{"formula": "Co3GaMo2", "sg": "#194", "xc": "DFT-r2SCAN", "interband ε_2 averaged over 800–2500 nm": 53}
{"formula": "SrPd9Ga2", "sg": "I41/amd", "xc": "DFT-r2SCAN", "interband ε_2 averaged over 800–2500 nm": 30}
{"formula": "Pd3Te4V", "sg": "#160", "xc": "r²SCAN+rVV10", "interband ε_2 averaged over 800–2500 nm": 17}
{"formula": "Sr4GaSb4", "sg": "P42/nmc", "xc": "r²SCAN+rVV10", "interband ε_2 averaged over 800–2500 nm": 6.5}
{"formula": "Ir9PtW2", "sg": "#123", "xc": "DFT-r2SCAN", "interband ε_2 averaged over 800–2500 nm": 68}
{"formula": "B2NbNi", "sg": "#62", "xc": "DFT-r2SCAN", "interband ε_2 averaged over 800–2500 nm": 30}
{"formula": "Ba5Ga5Ge", "sg": "#187", "xc": "DFT-r2SCAN", "interband ε_2 averaged over 800–2500 nm": 20}
{"formula": "MgSc2Sn2", "sg": "#127", "xc": "DFT-r2SCAN", "interband ε_2 averaged over 800–2500 nm": 25}
{"formula": "CaCe3P4", "sg": "#65", "xc": "DFT-r2SCAN", "interband ε_2 averaged over 800–2500 nm": 5.7}
{"formula": "ScTi2Sn", "sg": "Cmcm", "xc": "DFT-r2SCAN", "interband ε_2 averaged over 800–2500 nm": 34}
{"formula": "LaNb4O6", "sg": "#123", "xc": "DFT-r2SCAN", "interband ε_2 averaged over 800–2500 nm": 17}
{"formula": "Al2CNY6", "sg": "#225", "xc": "DFT-r2SCAN", "interband ε_2 averaged over 800–2500 nm": 8.8}
{"formula": "GaPd8Te2", "sg": "#12", "xc": "DFT-r2SCAN", "interband ε_2 averaged over 800–2500 nm": 38}
{"formula": "Ag3Pt3Te8", "sg": "#166", "xc": "r²SCAN+rVV10", "interband ε_2 averaged over 800–2500 nm": 19}
{"formula": "ErPtAs", "sg": "P63/mmc", "xc": "DFT-r2SCAN", "interband ε_2 averaged over 800–2500 nm": 23}
{"formula": "MgPd5", "sg": "#12", "xc": "DFT-r2SCAN", "interband ε_2 averaged over 800–2500 nm": 41}
{"formula": "Ca3Cu2Sn3", "sg": "#63", "xc": "DFT-r2SCAN", "interband ε_2 averaged over 800–2500 nm": 17}
{"formula": "PtSi3Sr2", "sg": "#69", "xc": "DFT-r2SCAN", "interband ε_2 averaged over 800–2500 nm": 20}
{"formula": "Au3PbPd4", "sg": "#139", "xc": "DFT-r2SCAN", "interband ε_2 averaged over 800–2500 nm": 36}
{"formula": "Ni2Sn2Y", "sg": "#139", "xc": "DFT-r2SCAN", "interband ε_2 averaged over 800–2500 nm": 19}
{"formula": "BaCa2Ge2Zn2", "sg": "#166", "xc": "DFT-r2SCAN", "interband ε_2 averaged over 800–2500 nm": 13}
{"formula": "Ba2Pd6SbSi", "sg": "#166", "xc": "DFT-r2SCAN", "interband ε_2 averaged over 800–2500 nm": 21}
{"formula": "CSTiZr", "sg": "#164", "xc": "DFT-r2SCAN", "interband ε_2 averaged over 800–2500 nm": 36}
{"formula": "NbCoB2", "sg": "Pnma", "xc": "DFT-r2SCAN", "interband ε_2 averaged over 800–2500 nm": 44}
{"formula": "IrLaNP", "sg": "#129", "xc": "DFT-r2SCAN", "interband ε_2 averaged over 800–2500 nm": 12}
{"formula": "AgSi3Sr", "sg": "#107", "xc": "DFT-r2SCAN", "interband ε_2 averaged over 800–2500 nm": 21}
{"formula": "CuSc3Si3", "sg": "#12", "xc": "DFT-r2SCAN", "interband ε_2 averaged over 800–2500 nm": 32}
{"formula": "NbPd6Ga", "sg": "P4/mmm", "xc": "DFT-r2SCAN", "interband ε_2 averaged over 800–2500 nm": 42}
{"formula": "CmNi2Pt3", "sg": "#191", "xc": "DFT-r2SCAN", "interband ε_2 averaged over 800–2500 nm": 50}
{"formula": "Ga2LaMgZn", "sg": "#119", "xc": "DFT-r2SCAN", "interband ε_2 averaged over 800–2500 nm": 35}
{"formula": "Ge2Y3", "sg": "#127", "xc": "DFT-r2SCAN", "interband ε_2 averaged over 800–2500 nm": 21}
{"formula": "MgPd9Ta2", "sg": "#123", "xc": "DFT-r2SCAN", "interband ε_2 averaged over 800–2500 nm": 26}